Computed values

Formula, System, Theory, Remark, Result
argon at the Σ13 (510)[001] symmetric tilt boundary of body-centered cubic Mo, "one solute per 0.76 nm² of GB, occupying the most loosely packed Mo site", r2SCAN, this method missed its lab check, "solute segregation energy, referenced to a substitutional site in bulk Mo (negative values favour segregation) -2.28 eV"
zirconium segregated at the Mo(110)∥Si-terminated 3C-SiC(111) coincidence interface, "solute replacing Mo, d = 1.0 Å from the interface plane, solute density 1/0.84 nm⁻², coincidence cell 6:5, twist 19.5°, ε(SiC) = 2.3%, 0.2%", r2SCAN, "not checked against measurements; an idealized interface, with no sites tried inside the SiC", "solute segregation energy, referenced to a substitutional site in bulk Mo (negative values favour segregation) -0.91 eV"
interfacial Co in the Mo(110)/two-layer graphene coincidence supercell, "1 solute atom/1.12 nm², supercell matching 16:22 surface cells, rotation θ = 6.2°, ε(graphene) = -0.1%, -2.6%", rev-vdW-DF2, "not checked against measurements; an idealized interface, with no sites tried inside the graphene", "segregation energy at the most stable site, relative to a substitutional site in bulk Mo (negative = favorable segregation) -0.68 eV"
Ga segregant at the N-terminated Mo(110)/TiN(111) coincidence interface, "1 solute per 0.98 nm², 14:13 surface unit cell match, twist angle 0.8°, TiN strain 0.2% and -2.7%", PBEsol, "not checked against measurements; an idealized interface, with no sites tried inside the TiN", "segregation energy at the most stable site, relative to a substitutional site in bulk Mo (negative = favorable segregation) -0.23 eV"
V segregant at the coincidence interface between Mo(110) and β-Si3N4(0001), "solute replacing Mo, d = 1.2 Å from the interface plane, solute density 1/1.05 nm⁻², coincidence cell 15:2, twist 19.5°, ε(Si3N4) = 3.6%, 1.5%", r2SCAN, "not checked against measurements; an idealized interface, with no sites tried inside the Si3N4", "solute segregation energy, referenced to a substitutional site in bulk Mo (negative values favour segregation) -0.05 eV"